Simulation summary

## α-cristobalite SiO2(101) surface with 4.9 single silanol groups per nm², gain peak (mostly the O-H stretch of weakly hydrogen-bonded OH bonded to Si) in the infrared difference spectrum (after less before, reacting groups only, field normal to the surface, 20 cm-1 line width) of the step O-SiMe3* + WF6 → O-WF5* + SiMe3F (earlier: SiMe3(NMe2) binds at O-H and loses NMe2 as HNMe2), 1.6 nm² cell
r2SCAN+rVV10 results
remark: such values missed their lab check in r2SCAN+rVV10; the product may have lower forms
harmonic vibrational frequency: 3755 1/cm

## gaseous MgMeCl, name: chloro(methyl)magnesium
binary-encounter-Bethe (BEB) theory on G0W0 levels//ωB97X-D3(BJ) results
remark: not checked against measurements
total EI cross section (100 eV): 9.17 Å²
total EI cross section (200 eV): 6.88 Å²
total EI cross section (500 eV): 3.86 Å²
total EI cross section (1000 eV): 2.29 Å²

## a-InGaZnO4 (low density, 4.75 g/cc), Ga atom (neighbours O at 1.88, 1.90 and 1.92 Å; nearest metal Ga at 2.81 Å; 1.78 Å from the defect) with the most spin in its sphere at an O vacancy with two H 3.0 Å away (charge +1; as H2; the missing O was bonded to 1 Ga and 2 Zn; the metals nearest to the vacant site are Ga at 1.8 Å, Zn at 2.6 Å, Zn at 2.8 Å, In at 3.1 Å and Ga at 3.7 Å)
LAK on r2SCAN geometries results
remark: a learned potential made the glass; the structure isn't a minimum in HSE06; this form is never the stable one in HSE06
s-projected atomic spin population (PAW sphere): 0.152 electrons
on-site p spin magnetisation within the PAW radius: 0.111 electrons
n_d↑ − n_d↓ in the atom's PAW sphere: 0.004 electrons

## β-Ga2O3 in C2/m, Ni on Ga's site, octahedral Ga site, charge +1, no free-carrier scattering, 1e20 defects/cm³, axes b < c < a
PBEsol (partly with r2SCAN force constants) + T-matrix and Boltzmann transport results
remark: the same calculation in r2SCAN missed its lab check on dopants that give free carriers; the defect's scattering is probably a little low; the change in the bonds probably reaches beyond the atoms calculated
κ_L along a at 300 K: 12.0 W/(m·K)
phonon thermal conductivity in the b direction at 300 K: 19.8 W/(m·K)
lattice thermal conductivity perpendicular to the ab plane at 300 K: 15.7 W/(m·K)

## amorphous In-Ga-Zn oxide (In:Ga:Zn = 1:3:6), 42 Zn atoms, defect-free, quenched sample 7
HSE06 on r2SCAN geometries results
remark: such values missed their lab check; a learned potential made the glass
mean absolute ⁶⁷Zn quadrupolar coupling constant C_Q over all sites: 21.6 MHz
⟨abs(C_Q)⟩ of ⁶⁷Zn over the 38 sites with 4 Zn–O bonds each: 21.0 MHz
⟨abs(C_Q)⟩ of ⁶⁷Zn over the 3 sites with 5 Zn–O bonds each: 16.3 MHz

## Si (elemental silicon), Ge_Si–Cu_i pair, charge 0, spin 1/2, about C2v symmetry, nucleus: Cu with 9 Si at 2.42 to 2.76 Å and 1 Ge at 2.79 Å, part of the defect and with the most spin
PBEsol on HSE06 geometries results
remark: not checked against measurements; probably depends on the cell's size
e²Qq/h for ⁶³Cu: 0.90 MHz

## the reaction RuF5* → RuF4* + F* on Al-terminated RuAl(100) precovered with 4.7 C2H5 per nm², 1.07 nm² cell
harmonic transition-state theory on rev-vdW-DF2 results
remark: this method missed its lab check on clean surfaces' barriers; the layer rearranges into a higher form than its reference, and a lower one may exist; it may split as it lands; may be too fast, as any rise to the separated fragments isn't counted
lg(k_fwd/s⁻¹) at 200 °C: 4.6
lg(k_fwd/s⁻¹) at 300 °C: 6.1
lg(k_fwd/s⁻¹) at 400 °C: 7.2

## c-boron nitride, B_N defect, charge -1, spin 1/2, about C3v symmetry, nucleus: B with 4 N at 1.56 to 1.57 Å, 4.02 Å from the atom with the most spin, mean of 3 alike
HSE06 results
remark: in a test radical the isotropic part was over 25% off the all-electron value
isotropic component of the boron-11 hyperfine interaction: 9.66 MHz
b(¹¹B) (A∥ = a + 2b): 1.59 MHz

## added Ir atom in a-SiOCN (11% H), charge -1, mean over cells' lowest sites
r2SCAN results
remark: this method missed its lab check; the glass is a bond-switching model
d_NN of Ir: 1.89 Å

## amorphous oxide of In and Ga in the atomic ratio 1:5, O atom (bonded to 1 In and 2 Ga; 2.56 Å from the defect) at an O vacancy (charge +2; the missing O was bonded to 3 Ga; nearest metals Ga at 2.1 Å, Ga at 2.3 Å, Ga at 2.7 Å, Ga at 2.7 Å and Ga at 3.8 Å)
LAK on r2SCAN geometries results
remark: such values missed their lab check; a learned potential made the glass
C_Q (e²qQ/h) of ¹⁷O: 5.30 MHz

## Ni3Si in Pm-3m, Ti on Ni's site
r2SCAN results
remark: not checked against measurements
Ti impurity formation energy, referenced to bulk Ti and bulk Ni: -0.10 eV

## single Au atom adsorbed on Ru(0001) at a biaxial strain of −3%
transition-state theory on r2SCAN+rVV10 results
remark: not checked against measurements; only a scale, as the barrier is under 3 kT
rate constant k_hop(250 °C) per path, easiest direction: 1.1e+11 s⁻¹
rate constant k_hop(400 °C) per path, easiest direction: 1.8e+11 s⁻¹

## amorphous oxide of In and Zn in the atomic ratio 1:1, O atom (bonded to 2 In and 1 Zn; 3.61 Å from the defect) at an O vacancy holding one H (charge -1; as H on metal; the missing O was bonded to 1 In and 2 Zn; nearest metals Zn at 1.7 Å, In at 1.9 Å, Zn at 2.0 Å, Zn at 3.1 Å and Zn at 3.4 Å)
r2SCAN results
remark: such values missed their lab check; a learned potential made the glass; it may ionize in a larger cell; metals trap two of the electrons, and in HSE06 such forms are almost never as stable as charge +1
C_Q (e²qQ/h) of ¹⁷O: 3.66 MHz
EFG asymmetry parameter η: 0.34

## gas-phase dissociation triaz → (CH3)2CHNN + NiPr, parent molecule: the neutral radical of the 1,3-diisopropyltriazenido ligand
CCSD(T)//ωB97X-D3(BJ) results
remark: not checked against measurements
D_0: 1.71 eV

## ordered GeSe0.25S0.75 in P-1, no. 2, Te_Se defect, an ordered alloy, with the pure elements as reservoirs
rev-vdW-DF2 with HSE06 band edges results
remark: not checked against measurements
defect formation energy with E_F halfway between the VBM and CBM: 0.65 eV
ground-state defect charge for E_F − E_V = E_g/2: 0.00 e

## anatase titanium(IV) oxide, Ni_Ti defect, net spin 0 μB at charge 0 and 1 μB at charge -1
HSE06 results
remark: the same atoms are lower as another defect
(0/-) charge transition level above the VBM: 1.10 eV
(0/-) charge transition level below the CBM: 2.58 eV